Calculated properties

Q: What does DFT-PBEsol give for MgHf₂In (space group P4/mmm)?
A: The volume is 20.7 A^3/atom.

Task: estimate the DFT-r2SCAN result for Ca2AgN (space group Cmcm).
Answer: volume 20.3 A^3/atom

Q: What does DFT-HSE06 give for TaRhCuPt₃ (space group R3m)?
A: The volume is 15.2 A^3/atom.

Task: estimate the DFT-HSE06 result for Ge₃SSeTe (space group Imm2).
Answer: volume 23.9 A^3/atom

Task: estimate the r2SCAN+D3(BJ) result for LiTlCl₄ (space group C2/m).
Answer: volume 23.7 A^3/atom

Q: What does PET-MAD-S 1.6 (machine-learned potential) give for LaPdGa₂ (space group Cmcm)?
A: The volume is 21.4 A^3/atom.

Q: What does r2SCAN+D3(BJ) give for HfTiBr₃Cl₃ (space group P31m) (1/1 SL)?
A: The volume is 27.4 A^3/atom.

Task: estimate the rev-vdW-DF2 result for AgPO₂ (space group Pm).
Answer: volume 15.4 A^3/atom